Calculated properties

formula  space group  system  method  remark  E_surf [J/m^2]
Ti2IrBe  Fm-3m  (111)-oriented surface  r2SCAN meta-GGA  -  1.99
ordered RbIrPtGe0.75Si0.25As  P4mm  (001)-oriented surface  r2SCAN meta-GGA  -  0.34
Ir3CuBe4  Im-3m  (100) surface  r2SCAN meta-GGA  -  2.56
CuO2  Pnnm  (130)-oriented surface  r2SCAN+U+rVV10  may be polar  0.84
Ac6AgS4  I4/mmm  (001)-oriented surface  r2SCAN+rVV10  -  0.72
Zn3AsTe2  P1  (1-30) surface  r2SCAN+rVV10  -  0.50
Mo3Ga3Ge2As  C2  (131)-oriented surface  r2SCAN+rVV10  -  1.86
chalcopyrite LiGaSe2  -  (211)-oriented surface  r2SCAN+rVV10  -  0.66
BeNiAl3BO8  Pmc21  (110)-oriented surface  r2SCAN+U  -  1.97
Ba2BeIn2Se6  Cc  (101)-oriented surface  r2SCAN+rVV10  -  0.43
wadeite-type K2Si4O9  -  (11-22)-oriented surface  r2SCAN meta-GGA  perhaps lowered by a distortion  1.44
N-phase NaNbO3  -  (01-12)-oriented surface  r2SCAN+rVV10  -  1.05
LaY5W4Sb2O24  P2  (001)-oriented surface  DFT (PBEsol)  perhaps lowered by a distortion  0.88
PdCr2O6  P2/m  (001) surface  r2SCAN meta-GGA  -  1.18
Hf3TaWSi3N  P-31m  (10-11)-oriented surface  DFT (PBEsol)  -  2.53
TiNb15Co16Ge12Si4  R3m  (13-41)-oriented surface, spin polarisation off  r2SCAN meta-GGA  -  2.78
CuMnS2  R3m  (10-17) surface  r2SCAN meta-GGA  -  0.54
SrCu9Si4  I4/mcm  (110) surface  r2SCAN meta-GGA  -  1.55
Li24CuZn7P4  P3m1  (10-11)-oriented surface  r2SCAN meta-GGA  -  0.72
Hf4TiN5  R-3m  (10-17) surface  r2SCAN meta-GGA  -  1.78
ordered BaCd0.5Zn0.5Te2  I-42m  (301)-oriented surface  r2SCAN+rVV10  -  0.52
SrCaCu2Al  Imm2  (011)-oriented surface  r2SCAN meta-GGA  -  0.66
MnGa2  P-1  (210) surface  r2SCAN meta-GGA  -  0.94
AlGeSe3  R-3  (0001)-oriented surface  r2SCAN+rVV10  -  0.15
BiScSiO5  P21/c  (10-1)-oriented surface  r2SCAN meta-GGA  -  1.00
Cs5Ba4Nb4O16  Cmcm  (010)-oriented surface  r2SCAN+rVV10  -  0.10
Na4TeO5  P-1  (11-1) surface  r2SCAN meta-GGA  -  0.63
WSi2N4  P-6m2  (11-26) surface  r2SCAN meta-GGA  -  3.05
Li3Ga2N3  R-3m  (0001)-oriented surface  r2SCAN meta-GGA  -  0.68
Ca2SF2  P-3m1  (01-11)-oriented surface  r2SCAN meta-GGA  -  0.47
W2FeOsGe2  P-4m2  (112) surface, no spin  r2SCAN meta-GGA  -  2.76
AgAu4  I4/m  (231) surface  r2SCAN meta-GGA  -  0.98